[r2SCAN-D4//ωB97X-D3(BJ) (ωB97X-V for some structures)] ligand-transfer intermediate in the gas-phase reaction WH(O)F3 + BH3 → WH2(O)F2 + BH2F, singlet, with both the old and the new bonds (remark: not checked against measurements): enthalpy at 298 K relative to the separated reactants = -58.6 kJ/mol
[r2SCAN] vacant N site near the junction of Si2N2O with the (001) surface of Si, 3.3 Å into the amorphous Si2N2O from interface 1, at a site bonded to 3 Si (remark: one site in one model; shallow levels aren't counted): stable charge with the Fermi level at the VBM of Si = 1 e, stable charge with the Fermi level at the CBM of Si = 0.00 e
[r2SCAN on r2SCAN+rVV10 geometries] hydroxylated α-Al2O3(0001) surface with 15.3 bridging OH groups per nm², surface O atom (bonded to H and 2 Al, and to Mg of the adsorbate; 0.1 Å above the adsorbate-free surface's top heavy atom) beside the adsorbed product of the step O-H* + O-Mg(C5H5)* → (O)2Mg* + CpH (earlier: MgCp2 binds at O-H and loses Cp as CpH), coverage 0.73 per nm² (remark: the product may have lower forms): Bader charge of O (ground state) = -1.54 e, Bader charge of O (with the core hole, counting its charge) = -0.92 e
[CCSD(T)//ωB97X-D3(BJ)] electron-induced loss of a singly charged chlorine cation from gas-phase TiCl4(OH2) leaving neutral TiCl3(OH2) and 2 free electrons (remark: not checked against measurements; some of this molecule's thresholds have a large triples correction): thermochemical threshold energy at 0 K = 16.24 eV
[HSE06 on r2SCAN geometries] amorphous phase of In-Ga-Zn-O with 1:4:1 cation stoichiometry, O atom (bonded to 3 Ga; 2.94 Å from the defect) at an O vacancy holding one H (charge +1; as H on metal; the missing O was bonded to 3 Ga; nearest metals Ga at 1.7 Å, Ga at 1.9 Å, Ga at 2.4 Å, Ga at 3.6 Å and Ga at 3.8 Å) (remark: such values missed their lab check; a learned potential made the glass): quadrupole coupling C_Q of ¹⁷O = 4.23 MHz
[r2SCAN+rVV10//rev-vdW-DF2] reaction Ru(dmbd)(CO)3* → Ru(CH3C(CH2)C(CH2)CH2)(CO)3* + H* on Ru(10-15) precovered with 11.8 H per nm², 1.69 nm² cell, dmbd: 2,3-dimethylbutadiene (remark: the same calculation in rev-vdW-DF2 missed its lab check on clean surfaces' barriers; an adsorbed state may be short-lived; it may split as it lands): activation barrier from the adsorbed reactant = 1.61 eV
[PBEsol on HSE06 geometries] zinc-blende GeSi (#216), Ni substituting for Si (Ni_{Si}), an ordered alloy, charge -1, spin 1/2, about Cs symmetry, nucleus: Ni with 4 Ge at 2.29 to 2.35 Å, part of the defect and with the most spin (remark: not checked against measurements; not the lowest state that a search found; not HSE06's ground state): quadrupole coupling eQVzz/h of ⁶¹Ni = -26.8 MHz
[LAK with a full core hole on r2SCAN geometries] amorphous InZnO_x (In/Zn = 1/3), O atom (of a hydroxyl; neighbours Zn at 1.94 Å (which has 4 O), In at 2.07 Å (6 O); H at 1.001 Å; 1.0 Å from the defect) at interstitial H (charge +1; as a hydroxyl; nearest metals Zn at 2.4 Å, Zn at 2.5 Å, In at 2.6 Å, In at 2.9 Å and Zn at 2.9 Å), 1 eV broadening, energy scale calibrated to ZnO's measured peak (remark: such values missed their lab check; a learned potential made the glass; includes a lasting rearrangement of the glass): onset of the O K-edge absorption (where the cross-section reaches 0.25 Mb) = 533.28 eV, centroid of the O K-edge absorption (over 528 to 548 eV) = 539.61 eV, peak energy of the O K-edge absorption (1st of 2 peaks) = 536.9 eV, peak energy of the O K-edge absorption (2nd of 2 peaks) = 539.0 eV
[ωB97M-V/SMD//B3LYP-D4] Si–N bond cleavage in Si(NHSiH3)2(NH2)-NH2 (a silicon nitride cluster model) by OH⁻ with N(CH3)4⁺ in aqueous solution, 3 further explicit waters, etchant at 1 mol/L, its parts already together, associative path (remark: this method missed its lab check; in ωB97M-V/SMD it lies below a neighboring minimum, so is no barrier from that side): Gibbs energy of the second transition state relative to the separated reactants (H transfer, 25 °C) = 24.5 kJ/mol
[r2SCAN+rVV10] initially clean Nb(110) after adsorption of 9.8 I atoms per nm², 0.92 nm² cell (remark: a rebuilt layer, which a real surface needn't reach; this method missed its lab check on level shifts): work function = 5.17 eV, change in work function from the unmodified surface = 0.48 eV
[ωB97M-V/SMD//B3LYP-D4] aqueous oxidation of an edge SiHF-Si linkage in an H-terminated 10-atom Si cluster that represents the (100) surface, by peracetic acid in the presence of HF, 3 further explicit waters, etchant at 1 mol/L, its parts already together, an alternative to the lowest path found, one-step oxidation (remark: this method missed its lab check): Gibbs energy barrier at 25 °C (largest rise from the reactants or any minimum reached first) = 78.1 kJ/mol
[r2SCAN+rVV10//rev-vdW-DF2] decomposition of SiH3CH3* to SiH2CH3* + H* over Co/Si-terminated CoSi(100) in the presence of coadsorbed CO (3.4 nm⁻²), 1.17 nm² cell (remark: the same calculation in rev-vdW-DF2 missed its lab check on clean surfaces' barriers; the slab's lower magnetic state isn't used; the clean surface's value is doubtful): energy of the transition state less that on the clean surface, both relative to the gas = -0.19 eV
[r2SCAN+rVV10] amorphous InGaZnO4, reaction In-O + HF → In-F + H-O of one molecule with one In-O bond, at one 2.2 Å bond picked for a low transition state, with the attacked In bonded to 5 O, and the leaving O to 2 Zn and 2 In at angles of 103°, 104° and 105° to the bond (remark: this method missed its lab check on reaction energies; a learned potential made the glass; other bonds change too; the search is unsure in glasses with a metal; the molecule falls apart with no barrier; includes a lasting rearrangement of the glass): free energy of reaction (each gas at 1 bar, 25 °C) = -0.66 eV, free energy of reaction (each gas at 1 bar, 400 °C) = -0.10 eV, free energy of reaction (each gas at 1 bar, 900 °C) = 0.63 eV
[DD-r2SCAN] sinoite (disilicon dinitride oxide), B substituting for Si (B_{Si}), net spin 1 μB at charge 0 and 0 μB at charge -1: mass-weighted displacement ΔQ between the charge states (0/-1) = 1.18 amu^½ Å, largest displacement of an atom between the charge states (0/-1) = 0.14 Å
[RPBE//rev-vdW-DF2] Co(iPr-dad)2 adsorbed on Si-terminated CoSi2(111) precovered with 6.1 Co per nm², 1.49 nm² cell, iPr-dad: 1,4-diisopropyl-1,4-diazabutadiene (remark: the same calculation in rev-vdW-DF2 missed its lab check on clean surfaces): adsorption energy (negative if bound) = 0.19 eV
[PBE0-D3(BJ)//ωB97X-D3(BJ)] gas-phase formation of TaHBr4 and GeH3Br from TaBr5 and GeH4 via ligand exchange (remark: not checked against measurements): activation enthalpy at 298 K (from separated reactants, singlet path) = 72.7 kJ/mol
[r2SCAN+rVV10 on r2SCAN geometries] zirconium interstitial in amorphous InGaZnO4, charge +4, mean over cells (remark: not checked against measurements; a learned potential made the glass; a lower path may be missing): barrier to migrate 10 Å from its lowest site = 4.04 eV
[r2SCAN+rVV10] hydroxylated α-cristobalite SiO2(101) (single silanols, 4.9 OH/nm²), band of the antisymmetric B-Cl stretch of Cl bonded to B (mixed with the skeletal bend at B bonded to two Cl and O; one mode per cell) at the reacting site after the step O-H* + BCl3 → O-BCl2* + HCl, 1.6 nm² cell (remark: the product may have lower forms): mean length of the stretching bonds = 1.758 Å, Cartesian force constant between the bond's two atoms (along the bond) = 15.6 eV/Å², share of the named motion in the band = 67 %
[r2SCAN+rVV10] RuCp2 adsorbed on diamond(111), with one H on each top C atom, coverage 1.14 per nm², intact: net Bader charge on the adsorbate = -0.02 e, vacuum level shift on adsorption = -0.11 eV
[r2SCAN+rVV10] a single Mn adatom on bare GaAs(110) (remark: this method missed its lab check on barriers): hopping diffusion barrier in the easiest direction = 0.366 eV, hopping diffusion barrier in the second easiest direction = 1.192 eV
[HSE06] one Cl atom replacing one O atom in amorphous In-Zn oxide (In:Zn atomic ratio 1:1), at an O site originally bonded to In at 2.08 Å, In at 2.12 Å, In at 2.15 Å, Fermi level at the conduction band minimum, against ½Cl2 and ½O2 (remark: a learned potential made the glass; not checked against measurements; one site in one model; may include the glass's own relaxation; includes a lasting rearrangement of the glass): formation energy (charge +1) = 1.01 eV
[r2SCAN+rVV10] 3R-molybdenum(IV) sulfide (#160), Au substituting for Mo (Au_{Mo}): Bader charge of the Au atom (defect charge -2) = 0.29 e
[DD-PBE0 on HSE06 geometries] beta-gallia, Be–C defect pair (Be_{Ga}–C_{O}), charge 0, spin 1/2, on the Ga site with 4 O at a mean 1.84 Å and the O site with 3 Ga at a mean 1.87 Å, about C1 symmetry, nucleus: Ga with 4 O at 1.83 to 1.87 Å, 4.75 Å from the atom with the most spin (remark: this charge is never the stable one; the isotropic part lacks core polarization): isotropic ⁶⁹Ga hyperfine coupling a = 21.1 MHz, axial ⁶⁹Ga hyperfine coupling b (A∥ = a + 2b) = 1.30 MHz
[rev-vdW-DF2] the reaction SiH4* → SiH3* + H* on Mo(110) precovered with 2.7 N(CH3)2 per nm², 1.12 nm² cell (remark: not checked against measurements; an adsorbed state may be short-lived; it may split as it lands): reaction energy (each species adsorbed separately) = -0.42 eV